DFT results

N-segregated Cu(111)/wz-AlN(0001) coincidence interface, Al-terminated, most favourable interstitial site, a single solute atom per 0.72 nm², 13:9 in-plane cell ratio, misoriented by 13.9°, AlN strained -2.2%/-2.2%
functional: r²SCAN
remark: not checked against measurements; an idealized interface, with no sites tried inside the AlN
solute trapping energy relative to an interstitial site in bulk Cu, negative if trapped: -1.82 eV